Calculated properties

Compound & Space group & System & Theory & Remark & Result \\
\hline
O4 Si1 Sn1 & P2$_1$ & - & DFT-PBE & doubtful & m$_h$* (harmonic average over directions) 4.787 m_0 \\
Cd2 Mg1 O4 Sn1 & P4mm & - & LDA+U & doubtful: the gap is so narrow that the bands may be inverted & m$_h$* (harmonic average over directions) 1.350 m_0 \\
Na4 O3 Sn1 & Cc & -2.4% biaxial strain in the (100) plane & DFT (r2SCAN) & - & m$_h$* (harmonic average over directions) 2.003 m_0; strain-induced change in total energy 4.646 meV/atom; average in-plane stress (σ$_{xx}$ + σ$_{yy}$)/2 (tensile > 0) -1.951 GPa \\
Al1 B1 N2 & Cm & +1% biaxial strain in the (001) plane, other dimensions held & r²SCAN+rVV10 & doubtful & m$_h$* (harmonic average over directions) 0.960 m_0 \\
Al1 As1 P1 Y1 & R3m & - & DFT-PBE & doubtful & m$_h$* (harmonic average over directions) 1.425 m_0 \\
YAlN2 & R-3m & - & DFT-PBE & - & m$_h$* (harmonic average over directions) 0.480 m_0 \\
SnGeSeTe & Pmc21 & - & rev-vdW-DF2 & doubtful: the gap is so narrow that the bands may be inverted & m$_h$* (harmonic average over directions) 0.180 m_0 \\
Ag3 As1 O3 & R3c & +1% biaxial strain in the (0001) plane & AM05 & - & m$_h$* (harmonic average over directions) 1.147 m_0 \\
K1 Li1 O6 Ta2 & Pmm2 & +1.6% uniaxial strain along [010] & DFT-PBE & doubtful & m$_h$* (harmonic average over directions) 1.681 m_0 \\
Al3PAs2 & Cmc21 & - & PBEsol+D3 & - & m$_h$* (harmonic average over directions) 0.336 m_0 \\
Al2 N4 Nb1 O2 Ta1 & P1 & -1% biaxial strain in the (001) plane & DFT-PBE & - & m$_h$* (harmonic average over directions) 2.140 m_0; strain-induced change in total energy 1.633 meV/atom; average in-plane stress (σ$_{xx}$ + σ$_{yy}$)/2 (tensile > 0) -1.473 GPa \\
O9 Pb3 Ti2 Zr1 & P4mm & +2.25% biaxial strain in the (001) plane & DFT-PBE & - & m$_h$* (harmonic average over directions) 0.578 m_0 \\
Ga3 In1 S4 & P3m1 & - & r²SCAN+D3(BJ) & - & m$_h$* (harmonic average over directions) 0.469 m_0 \\
Cr1 F2 & P2$_1$/c & +1.5% uniaxial strain along [100] & DFT (r2SCAN) & doubtful & m$_h$* (harmonic average over directions) 5.423 m_0 \\
MgZnNBr & R3m & at 0.5 GPa & r²SCAN+rVV10 & - & m$_h$* (harmonic average over directions) 0.670 m_0 \\
Ge1 O4 Sn1 & P312 & - & DFT (r2SCAN) & - & m$_h$* (harmonic average over directions) 3.245 m_0 \\